RbV5Te8 [C2/m]; r2SCAN+rVV10; calculated band gap with spin-orbit coupling: 0.00 eV
LaRh3B [Pm-3m]; r2SCAN; states at the Fermi level: 0.57 per eV per atom
KTbCr2O8 [P212121]; r2SCAN; bulk modulus: 36 GPa
LiCaSnN [I4mm]; r2SCAN; nearest neighbours (Li–N): 1.92 Å; nearest neighbours (Sn–N): 2.09 Å; nearest neighbours (Ca–N): 2.52 Å